Calculated properties

Crystal & Space group & System & Method & Remark & Result \\
\hline
low-density a-InGaZnO$_{4}$ (ρ = 5.24 g/cm³) & - & O atom (neighbours Zn at 2.06 Å (which has 3 O), In at 2.13 Å (5 O), In at 2.15 Å (6 O), In at 2.19 Å (5 O); 3.25 Å from the defect) at interstitial H (charge -1; as H on metal; nearest metals Zn at 1.6 Å, Zn at 1.7 Å, In at 3.3 Å, Zn at 3.4 Å and Zn at 3.4 Å) & r²SCAN ΔSCF & not checked against measurements; a learned potential made the glass; usually not the lowest form at this charge; without the cell's charged background, about 0.2 eV higher per unit of positive charge & O 1s core-level shift (CLS) from the mean O binding energy in the pristine film -0.46 eV \\
coincidence interface of tetragonal MoSi2(110) with Ru(0001) & - & 7:19 lattice match, 4.2° rotation, strains of 1.6% and 1.3% in Ru & DFT (r2SCAN) & not checked against measurements; an idealized interface & work of cleavage in MoSi$_{2}$, interfacial layer retained at the interface 3.73 J m-2 \\
a-Si$_{3}$N$_{4}$ slab terminated by NH$_{2}$ (4.3 nm⁻²) and NH (4.3 nm⁻²) & - & reaction NH2* + Si(OH)(OtBu)3 → C12H27O4Si* + NH3 (Si(OH)(OtBu)3 = tris(tert-butoxy)(hydroxy)silane), simulation cell cross-section 1.16 nm² & r²SCAN+rVV10 & its edge-sharing tetrahedra may be unusually reactive; one patch of a glass that a learned potential made; the slab has a lower form & Si–O bond length of the newly formed bond in the product 1.64 Å \\
Rh2Si & Pnma & (102) surface, outer planes as cut: Si/Si/Si/Rh at depths of 0.0/0.1/0.2/0.4 Å, axes: 5.5 × 3.9 × 7.4 Å & rev-vdW-DF2 & not checked against measurements & workfunction 4.90 eV \\
ion-pair dissociation of gaseous IrS into Ir⁺ and S⁻ by electron impact & - & - & CCSD(T)//ωB97X-D3(BJ) & not checked against measurements; some of this molecule's thresholds have a large triples correction; includes a large, rough spin-orbit shift; a ground state's spin is unsure & thermochemical onset at 0 K 10.86 eV \\
a single Ru adatom on one layer of pseudomorphic Pt on Ir(111) & - & - & DFT (PBEsol) & the same calculation in r2SCAN+rVV10 missed its lab check on metal adatoms; the added element's arrangement is assumed & adatom adsorption energy E$_{ads}$ (gas-phase atom as zero, negative if bound) -4.576 eV \\
gas-phase DEA channel SnH$_{3}$(SH) + e⁻ → SnH$_{3}$ + SH⁻ & - & - & PBE0-D3(BJ)//ωB97X-D3(BJ) & not checked against measurements & thermochemical onset at 0 K 0.88 eV \\
wurtzite ZnO & P63mc & N on O's site, charge +1, spin 1, about C1 symmetry & PBEsol on HSE06 geometries & such values missed their lab check; this charge is never the stable one; not corrected for spin contamination & electron spin dipole-dipole part of the fine-structure parameter D 15642 MHz; absolute value of the rhombic ZFS parameter E (spin-spin part) 484 MHz \\